α-cristobalite SiO2(101) with 4.9 single silanols per nm², band of the O-H stretch of hydrogen-bonded OH bonded to Hf and Si (one mode per cell) at the reacting site after the step O-HfI3* + H → O-HfI2* + HI (earlier: HfI4 binds at O-H and loses I as HI), 1.6 nm² cell; r2SCAN+rVV10 (remark: not checked against measurements; the product may have lower forms); surface-normal component of the infrared intensity per cell 0.3 km/mol